First-principles data

With PBEsol, we obtain for monoclinic Sn2Zn4TeSe5 [C2/m] a ΔEf of -0.38 eV/atom. With LDA, we obtain for monoclinic BiSbSSe2 [C2/m] (remark: doubtful: it includes the strain energy of another functional's geometry) a ΔEf of -0.32 eV/atom. Calculations on rhombohedral platinum indium telluride (Pt3In2Te2) [R-3m] with r²SCAN yield a ΔEf of -0.32 eV/atom. With r²SCAN, we obtain for monoclinic ordered InAs0.2Sb0.8 [Cm] a ΔEf of -0.26 eV/atom. With BEEF-vdW, we obtain for tetragonal VIr2Rh intermetallic [P4/mmm] a ΔEf of -0.44 eV/atom. With r²SCAN+D3(BJ)-ATM, we obtain for monoclinic barium zinc cadmium oxide (Ba2ZnCd3O6) [C2] a ΔEf of -1.85 eV/atom. Calculations on Ti3RuAg4 [P4/mmm] with vdW-DF-cx (remark: doubtful: it includes the strain energy of another functional's geometry) yield a ΔEf of -0.14 eV/atom. Calculations on Ag3Cu [I4/mmm] with LDA (remark: doubtful: it includes the strain energy of another functional's geometry) yield a ΔEf of 0.10 eV/atom. Calculations on tetragonal Sc4AsS3 [I4/mmm] with SCAN+rVV10 yield a ΔEf of -2.03 eV/atom. With BEEF-vdW, we obtain for orthorhombic Ba6Cu2AuBi3 intermetallic [Immm] a ΔEf of -0.70 eV/atom. With HSE06+D3(BJ), we obtain for SbPO2F6 [P-1] a ΔEf of -2.38 eV/atom. With r²SCAN+D3(BJ), we obtain for orthorhombic sodium silver gold fluoride (Na2AgAuF8) [Fmmm] a ΔEf of -1.90 eV/atom. Calculations on rhombohedral SrAg2Zn intermetallic [R-3m] with PBEsol yield a ΔEf of -0.21 eV/atom. Calculations on Ba2AuCu [Amm2] with LDA yield a ΔEf of -0.35 eV/atom. Calculations on Be2CuInTe4 [I-42m] with r²SCAN yield a ΔEf of -0.38 eV/atom. Calculations on orthorhombic Al3W3Nb2TaTi3 [Imm2] with r²SCAN yield a ΔEf of -0.22 eV/atom.